DFT results

When a Ga atom (bonded to 4 O; 3.67 Å from the defect) at an O vacancy (charge +2; the missing O was bonded to 2 In, 1 Ga and 1 Zn; nearest metals In at 2.0 Å, Zn at 2.1 Å, Ga at 2.3 Å, In at 2.8 Å and In at 2.8 Å) in amorphous InGaZnO4 cooled from the melt at 3 K/ps is calculated with LAK on r2SCAN geometries (remark: such values missed their lab check; a learned potential made the glass; includes a lasting rearrangement of the glass), the quadrupole coupling C_Q of ⁷¹Ga is -19.0 MHz.